Calculated properties

LAK on r2SCAN geometries predicts that an O atom (bonded to 3 In; 2.89 Å from the defect) at interstitial H (charge -1; as H on metal; nearest metals Ga at 1.7 Å, Zn at 1.9 Å, Zn at 2.6 Å, Ga at 3.1 Å and Ga at 3.3 Å) in amorphous multicomponent oxide with In, Ga and Zn cations in a mole ratio of 1:4:1 (remark: such values missed their lab check; a learned potential made the glass; usually not the lowest form at this charge) has a NQCC C_Q for ¹⁷O of 3.60 MHz.
r2SCAN ΔSCF on r2SCAN+rVV10 geometries predicts that a surface Zr atom (bonded to 6 O and H; 0.9 Å below the adsorbate-free surface's top heavy atom) beside intact adsorbed SiH2Cl2 on clean m-ZrO2(-111) (θ = 0.75 nm⁻²) (remark: its lab check passed, but had no case like this; its calibration, in a metal, may not carry over; at best metastable, as a reacted form is lower; less sure for a transition metal in a compound) has an EB(Zr 3d5/2) (adsorbate-free surface E_vac = 0, calibrated to one experimental line) of 186.69 eV.
r2SCAN molecular dynamics gives the recoil ejection of Br from the surface of hydroxylated monoclinic HfO2(-111), with 2.3 terminal OH and 2.3 bridging OH per nm², then modified (OH replaced by Br: 3.1 per nm²) (kick along the outward normal to the Br atom, which has 2 Br-Hf bonds to the surface and lies 0.29 Å below the highest atom, 1.31 nm² cell at 0 K, one trajectory after a recoil of 6.028 eV) a PE gain (t = 131.8 fs) of 4.35 eV.
RPBE//rev-vdW-DF2 predicts that CH2OH/Ru(10-15) precovered with p-cymene at a density of 0.6 nm⁻² (1.69 nm² cell, cymene: p-cymene) (remark: the same calculation in rev-vdW-DF2 missed its lab check on clean surfaces; the search may have missed a lower arrangement of the layer) has an energy of formation from CH4(g), H2O(g) and H2(g) of 1.26 eV.
r2SCAN predicts that B trapped at a vacancy of Mo in MoSi2 (space group I4/mmm) (B next to 4 Si and 3 Mo, including the vacancy's formation, B taken from B2H6 with release of H2, removed Mo referred to the pure element) (remark: not checked against measurements; vacancy energies converge slowly with the cell's size in this crystal) has a heat of solution without zero-point correction of 5.55 eV and a heat of solution with zero-point correction of 5.22 eV.
PBEsol predicts that a 4-atom Zn cluster on 4H-SiC(0001), with one H on each top Si atom (lowest form found, unreacted with the surface) (remark: the same calculation in r2SCAN+rVV10 missed its lab check; a larger cell may hold a lower, longer shape) has an Eb = [n E_adatom/slab − E_cluster/slab − (n − 1) E_slab]/n of 0.38 eV, a detachment energy of one atom to an isolated adatom of 0.79 eV, a formation energy per atom relative to the bulk metal of 1.16 eV, an average binding energy per atom of the supported cluster, free-atom reference (positive = bound) of 0.42 eV and an energy to split into supported clusters of 2 and 2 atoms of 1.17 eV.
PW6B95-D3(BJ)//ωB97X-D3(BJ) predicts that an intermediate of the gas-phase ligand exchange Ir(cod)Cp + AlCl3 → Ir(cod)Cl + AlCpCl2 (singlet, with both the old and the new bonds; cod: 1,5-cyclooctadiene) (remark: not checked against measurements) has an enthalpy relative to the separated reactants at 298 K of -32.4 kJ mol⁻¹.
HISS gives zinc on the copper site (Zn_Cu) in cuprite copper(I) oxide (total spin moment of 0 μB in the +1 charge state and 1 μB in the 0 charge state) (remark: such values missed their lab check) an E(q = +1, Req of q = 0) − E(q = +1, Req of q = +1) of 0.47 eV, a SHR in charge state +1, from the geometry of charge state 0 of 44, an effective phonon energy ħΩ in charge state +1, along the +1/0 configuration coordinate of 10 meV, an E(q = 0, Req of q = +1) − E(q = 0, Req of q = 0) of 0.42 eV, a SHR in charge state 0, from the geometry of charge state +1 of 25 and an effective phonon energy ħΩ in charge state 0, along the +1/0 configuration coordinate of 16 meV.
r2SCAN predicts that Bi on Al's site in Ru2Al3 (space group I4/mmm) (the lowest of the inequivalent sites) has a Bi Bader charge of 0.28 e, a Bi site moment, m(Bi) of 0 μB, a trace of the relaxation volume tensor of 10.5 Å^3, a shortest Bi-Ru interatomic distance of 2.69 Å and a shortest Bi-Al interatomic distance of 2.89 Å.
r2SCAN predicts that rs-Zn0.67Mg0.33O with 4.17% Si and 4.17% charge-compensating vacancies on the cation sites (stress-free, Zn28Mg16Si2O48 SQS supercell, one configuration) (remark: the same calculation in r2SCAN+rVV10 missed its lab check) has an energy relative to the wurtzite-type (B4) structure of 29.7 meV per formula unit.
r2SCAN gives InAlP2 (P-4m2) with Zn on 12.5% of the In sites (1.4×10²¹ cm⁻³) (ordered alloy, periodic array of neutral dopants, at the undoped r2SCAN lattice, no spin-orbit coupling) (remark: not checked against measurements) a band velocity at the Fermi surface normalized to the undoped band's (corrected for the dopant array's band folding) of 1, an unfolded spectral weight at the Fermi level of 89 %, a proportion of the band's wavefunction weight on Zn sites at E = EF of 5.1 % and a band weight on replaced host atom (undoped, at FS) of 2.2 %.
PBEsol gives amorphous solid W72B18N10 (formed by rapid cooling of the melt) (remark: a learned potential made the glass) a N(EF) of 0.51 states/(eV atom).
a mean-field microkinetic model on r2SCAN+rVV10//rev-vdW-DF2 (worse than guessing on published processes) gives thermal ALD of CuAl2 on Al-terminated θ-CuAl2(001) from [CuI]3, then Al(CH3)3, then H2 (doses: 10 Pa for 2 s then 100 Pa for 10 s then 100 Pa for 10 s, with 5 s purges) (remark: this model missed its lab check; growth may be false or begin too cold, as the functionals may put it too far downhill; growth from the precursor alone may be false; saturation is unsure, as dense layers rebuild the surface; unlimited, CVD-like growth from an endless supply of gas, off the film's composition, with solid C favoured; the co-reactant alone keeps depositing its own metal) a net Al growth per cycle at 300 °C of 1.0 atoms/nm² and a net Cu growth per cycle at 300 °C of 0.98 atoms/nm².
harmonic transition-state theory on rev-vdW-DF2 gives the splitting of surface-bound N2O into surface-bound N2 and one O adatom on Mo(110) with C6H5C2H5 preadsorbed at an areal density of 1.7 nm⁻² (1.75 nm² cell, PhEt: ethylbenzene) (remark: this method missed its lab check on clean surfaces' barriers; the layer rearranges into a higher form than its reference, and a lower one may exist; the search may have missed a lower arrangement of the layer; no saddle was found on the path) a log10 kb (s⁻¹ per site, unit coverages) at 300 °C of -16.6 and a base-10 logarithm of the reaction probability per incident gas molecule at 300 °C, if not blocked by the layer of 0.0.
r2SCAN+rVV10 predicts that a Cl atom (in AlCl2; bonded to Al, and to Zn of the surface) of reacted AlCl3 (split into AlCl2 (on O and Zn) and Cl (on Zn)) on (0001)-oriented wurtzite-phase ZnO, surface-hydroxylated to 5.6 bridging OH groups/nm² (θ = 0.92 nm⁻²) (remark: the slab has an unscreened polarization field; other products may be lower) has a bond length d(Cl-Al) of 2.22 Å, a distance from adsorbate Cl to the bonded surface Zn atom of 2.42 Å and a vertical position with respect to the top non-H surface atom prior to adsorption of 1.0 Å.
r2SCAN+rVV10//rev-vdW-DF2 gives the dissociation of adsorbed CH3OH into adsorbed CH3O and H on CO-precovered Ir(111) (3.9 CO per nm²) (periodic surface cell of 1.03 square nanometres) (remark: the same calculation in rev-vdW-DF2 missed its lab check on clean surfaces' barriers; any barrier to entering the layer is left out) an Ea,app (from the gas-phase reactant) of -0.03 eV.